First-principles data

formula	symmetry	case	theory	result
GaSb2Te4	R-3m, no. 166	-	r²SCAN+rVV10	shear elastic modulus 13 GPa; elastic modulus 35 GPa
P3Pd2Sr3	P-62m, no. 189	(21-31) facet	r²SCAN	surface formation energy 0.87 J/m^2